{"compound": "Ca2TaHfO6", "space_group": "R3", "method": "MACE-MPA-0 (machine-learned potential)", "volume [Å³ per atom]": 13}